| compound | system | functional | remark | E_vac − E_VBM [eV] |
|---|---|---|---|---|
| WMoSeS2Te | 2D sheet, +1.6% uniaxial strain along a shortest lattice vector | DFT-PBEsol | doubtful | 5.90 |
| SnPtS2Te2 | sheet | DFT-PBEsol | doubtful | 4.35 |
| W2Se3Te | sheet | DFT-PBE | doubtful | 4.76 |
| SnSSe | 2D sheet | WC | - | 6.14 |